{"compound": "a free-standing (010) film of 6 cation layers cut from antipolar orthorhombic (Pbca) Hf0.5Zr0.5O2", "system": "indexed on a 10.0 × 5.2 × 5.1 Å cell, Hf and Zr in alternate planes, at -3% biaxial strain, bare", "method": "r2SCAN+rVV10", "remark": "not checked against measurements", "magnitude of the in-plane cation–anion polar displacement at the film center [Å]": 0.020, "magnitude of the relative cation–anion displacement along the surface normal in the middle of the slab [Å]": 0.007}
{"compound": "free-standing (100)-cut slab of Pbca TiO2 (brookite) containing 3 layers of metal atoms", "system": "indexed on a 9.2 × 5.4 × 5.1 Å cell, bare", "method": "r2SCAN+rVV10", "remark": "not checked against measurements", "magnitude of the in-plane cation–anion polar displacement at the film center [Å]": 0.068, "magnitude of the relative cation–anion displacement along the surface normal in the middle of the slab [Å]": 0.000}